{"compound": "(100) Ce2C3N6 surface", "space_group": "C2/m", "method": "r2SCAN+rVV10", "surface energy per unit area [J/m^2]": 0.59}
{"compound": "Ti3N2H", "space_group": "P-3m1", "method": "DFT-r2SCAN", "remark": "the magnetic order is undecided", "maximum on-site magnetic moment [Bohr magnetons]": 0.12, "μ_0M [T]": 0.08, "absolute value of the spin polarization at E_F [%]": 2, "FM stabilisation energy against the most favourable competing order [meV per magnetic atom]": 0.0}
{"compound": "PbHfS3", "space_group": "Pnma", "system": "(001) surface", "method": "r2SCAN+rVV10", "E_vac − E_VBM [eV]": 5.84}
{"compound": "Mg2Ge3O8", "space_group": "P63mc", "method": "DFT-HSE06", "calculated minimum direct band gap [eV]": 4.90, "calculated energy gap including spin-orbit interaction [eV]": 4.86}
{"compound": "Co14Cu intermetallic", "space_group": "P42/mnm", "system": "(001)-oriented surface", "method": "DFT-r2SCAN", "WF [eV]": 4.47}
{"compound": "WNdBaNaO6", "space_group": "F-43m", "method": "DFT-HSE06", "remark": "4f levels left out", "calculated minimum direct band gap [eV]": 3.88, "calculated energy gap including spin-orbit interaction [eV]": 3.82}
{"compound": "scheelite ThGeO4", "method": "DFT-HSE06", "calculated electronic band gap [eV]": 6.13}
{"compound": "ruthenium tantalum germanide Ru2TaGe", "space_group": "I4/mmm", "system": "(112)-oriented surface", "method": "r2SCAN+rVV10", "surface energy per unit area [J/m^2]": 1.76}
{"compound": "lutetium ruthenium boride LuRuB2", "space_group": "Pnma", "system": "(101)-oriented surface", "method": "DFT-r2SCAN", "WF [eV]": 2.73}
{"compound": "AlGeP", "space_group": "P3m1", "system": "(01-14) surface", "method": "r2SCAN+rVV10", "remark": "may be polar", "surface energy per unit area [J/m^2]": 1.21}
{"compound": "ordered MgTe0.5Se0.5", "space_group": "R3m", "system": "Sb at the Te position (Sb_{Te})", "method": "the study of a defect (r2SCAN+rVV10, against HSE06's band edges)", "ΔH_f of the defect at E_F = E_VBM + E_g/2 in its most favorable growth limit [eV]": 1.23}
{"compound": "silver vanadium fluoride AgVF6", "space_group": "C2/m", "method": "DFT-HSE06", "formation energy from the elements [eV per atom]": -2.45}